crystal & case & functional & remark & quadrupole coupling C_Q of ¹⁷O [MHz] \\
\hline
low-density non-crystalline InGaZnO$_4$ (mass density 5.53 g/cm³) & O atom (bonded to 2 In and 1 Ga; 2.47 Å from the defect) at interstitial H (charge -1; as a hydroxyl; nearest metals Zn at 2.5 Å, Zn at 2.5 Å, In at 2.6 Å, Ga at 2.7 Å and Ga at 2.9 Å) & LAK on r²SCAN geometries & such values missed their lab check; a learned potential made the glass; metals trap two of the electrons, and in HSE06 such forms are almost never as stable as charge +1 & 4.77 \\